DFT results

* In3Ga3P5As (P3m1), neutral P vacancy (site 4 of 5), 36-atom cell, from the pure elements: DFT-r2SCAN ΔEf 2.81 eV
* Ca1 La1 Ru1 Y2 (P4/mmm), neutral calcium-on-lanthanum antisite, 30-atom cell, from the pure elements: PET-OMAD-S (machine-learned potential) ΔEf 0.16 eV
* Sc2IrPd3Si4 (P-4m2), neutral Si-on-Pd antisite (5-fold site), 40-atom cell, from the pure elements: r2SCAN+SOC (remark: doubtful: it includes the strain energy of another functional's geometry) ΔEf 1.80 eV
* Ga1 In4 N5 (R3m), neutral nitrogen-site vacancy (site 1 of 5), 30-atom cell, from the pure elements: DFT-r2SCAN ΔEf 1.74 eV
* Ga1 Ni6 W1 (P4/mmm), neutral tungsten-site vacancy, 32-atom cell, from the pure elements: DFT-r2SCAN ΔEf 0.90 eV
* Mo4 Ta3 Ti1 (P4/mmm), neutral molybdenum-on-titanium antisite, 32-atom cell, from the pure elements: DFT-PBEsol ΔEf -0.20 eV
* CaCu6Si2 (P4/mmm), neutral Ca-on-Si antisite, 36-atom cell, from the pure elements: DFT-PBEsol (remark: doubtful) ΔEf 3.30 eV
* Mn1 Sb4 Se7 (C2/m), neutral oxygen interstitial, 36-atom cell, from the pure elements: DFT (LDA) (remark: not the ground state; doubtful: it includes the strain energy of another functional's geometry) ΔEf -1.50 eV